a-InGaZnO₄ obtained at a quenching rate of 270 K ps⁻¹, Zn atom (bonded to 4 O; 3.72 Å from the defect) at an O vacancy holding one H (charge -1; as H on metal; the missing O was bonded to 2 In and 1 Ga; nearest metals Zn at 1.7 Å, In at 2.0 Å, In at 2.5 Å, Zn at 3.0 Å and Ga at 3.5 Å) by r²SCAN (remark: such values missed their lab check; a learned potential made the glass; it may ionize in a larger cell; metals trap two of the electrons, and in HSE06 such forms are almost never as stable as charge +1) → quadrupole coupling C_Q of ⁶⁷Zn -19.4 MHz, field-gradient asymmetry η 0.83